DFT results

* CsGe2PdRb in #187: DFT-PBEsol calculated min. direct gap 0.344 eV
* Cl6CsInPb in #149: DFT (r2SCAN) formation enthalpy -1.6 eV per atom
* FeMg4STe4 in #82: DFT (r2SCAN) DOS near EF (about ±0.2 eV) 0.524 states/eV per atom, spin polarization around the Fermi energy -100 %, maximum atom-resolved spin moment 3.418 μ_B
* Ga8GeO4Si3 in #5, under biaxial strain of +1.5% in the (100) plane: DFT-PBEsol atomic volume 17 Å³ per atom
* ordered Ta3W0.5Mo0.5 in #139, under biaxial strain of +1% in the (110) plane: EAM (force field) E(ε) − E(0) 2.731 meV/atom, avg. in-plane stress (+ = tension) 2.521 GPa
* HfVPt2Se8 in P2/m, spins ferromagnetic: r²SCAN+D3(BJ) unit cell dimension a 6.215 Å, unit-cell parameter b 3.678 Å, c-axis lattice parameter 11.65 Å, density 7.804 g/cm³, mean nearest-neighbor separation 2.538 Å, conventional unit cell angle β 90.94 °
* Pb2SSnSrTe3 in #6, [100] axis strained uniaxially by +2%: DFT-PBEsol E(ε) − E(0) 1.338 meV/atom, axial stress under uniaxial loading (tensile positive) 0.681 GPa
* Cu2TiSe2Te in Imm2, -3% biaxial strain in the (001) plane: SCAN+rVV10 calculated min. direct gap 0.586 eV
* ordered In0.4Ga0.6As in #44, under biaxial strain of +2% in the (001) plane: evGW0@r²SCAN calculated energy gap 0.6 eV [experimental value: In0.4Ga0.6As (alloy, F-43m): band gap = 0.9 eV (polycrystal, direct, n-type, extrapolated to 0 K, optical absorption)]
* AlClSe in #59, at 1.5 GPa: vdW-DF-cx calculated min. direct gap 1.494 eV
* Co2Pd3Fe4 in C2/m: PBEsol+DMFT max. long-lived d moment (PM state) 2.442 μ_B, largest instantaneous d-electron local moment 2.717 μ_B
* BaCo2Ge in #194: DFT (LDA) total magnetic moment per atom 0.5 μB/atom